DFT results

Within HSE12s, Ca5AuZn4 in #123 is found to have an average DOS within approximately ±0.4 eV of the Fermi level of 0.578 states/eV per atom.

A neutral missing copper atom (v_{Cu}) (7-fold site) in MgCuAs in #156 (pure-element reservoirs, 54-atom supercell) was studied in r²SCAN+rVV10, where its energy of formation equals -0.67 eV.

Within DFT-LDA, AgBiF4 in I41md (remark: doubtful) is found to have a hole effective mass (harmonic mean over directions) of 3.576 m_0.

Within HSE, Ge substituting for In in MgTiPdIn in P4mm (1 in 8) is found to have an average DOS within approximately ±0.4 eV of the Fermi level of 0.498 states/eV per atom.

Copper at the calcium position (Cu_{Ca}) in K2NiF4-type C2S in #139 (1/10 substitution) was studied in DFT-LDA, where its total magnetization of the cell equals 1 Bohr magnetons and its maximum site-projected spin moment equals 0.480 Bohr magnetons.

Ba3NiO4 in #167 was studied in WC, where its maximum site-projected spin moment equals 1.249 Bohr magnetons.

Within GGA-PBEsol, Ti2Pd3 (100) in #63 (14.1-Å-thick slab) is found to have an E_surf of 2.13 J/m^2.

A (001) surface slab of ZrIr2Si (~10 Å thick, indexed on the ordered crystal's axes, outermost Ir replaced by Co) was studied in HSE, where its calculated band gap E_g equals 0.00 eV.

Fe2Ir3 (10-11) in #166 (6.9-Å-thick slab) was studied in PBEsol+DMFT, where its calculated band gap E_g equals 0.00 eV.

Within r²SCAN, ZrSc2Pt3Zn3 in #38 is found to have an average DOS within approximately ±0.4 eV of the Fermi level of 0.662 states/eV per atom, a G_VRH of 30.76 GPa, an E_Hill of 85.83 GPa, an energy of mixing ΔE_mix (reference states: ScPtZn and ZrPtZn, both in space group P-62m) of 4.522 meV per atom, a ν_VRH of 0.395 and a v_L (polycrystal) of 4.154 km/s.

Within r²SCAN, bromine at the oxygen position (Br_{O}) in rutile vanadium dioxide (1/16 substitution) is found to have a spin polarisation in the vicinity of the Fermi level of 98.45 %, a total magnetization of the cell of 9 Bohr magnetons and a maximum site-projected spin moment of 1.109 Bohr magnetons.

HgZn2S3 in #43 was studied in r²SCAN, where its hole effective mass (harmonic mean over directions) equals 0.354 m_0.